Computed values

## Al/Ta co-substituted rutile TiO2 (1 Al and 1 Ta per 8 f.u., each replacing one Ti), lowest-energy configuration found, (001) film under -2% biaxial strain, space group Cm
HSE06 on r²SCAN+rVV10 geometries results
remark: not checked against measurements
theoretical band gap: 3.60 eV

## the gas-phase ion-pair formation e⁻ + Mo(NtBu)Br2 → MoBr2⁻ + NtBu⁺ (rearranged) + e⁻
r²SCAN-D4//ωB97X-D3(BJ) results
remark: not checked against measurements
thermochemical threshold energy at 0 K: 8.22 eV

## SiH3CH2CHCH2 adsorbed on Ni-terminated δ-Ni2Si(100) (axes b < a < c)
RPBE//rev-vdW-DF2 results
remark: the same calculation in rev-vdW-DF2 missed its lab check
adsorption energy (negative if bound): -1.63 eV
formation energy (against CH4(g), SiH4(g) and H2(g)): 1.74 eV

## hydroxylated monoclinic HfO2(-111) with 2.3×10¹⁴ cm⁻² terminal and 2.3×10¹⁴ cm⁻² bridging OH groups, reaction O-HfCl3* + OH → O-HfCl2(OH)* + Cl (ligand's substitution by a radical; following O-H* + HfCl4 → O-HfCl3* + HCl; the grafted Hf is bonded to two O and one OH of the surface), slab model with a 1.31 nm² lateral cell
r²SCAN+rVV10 results
remark: not checked against measurements
reaction energy (from the separated reactants to the separated products): -0.82 eV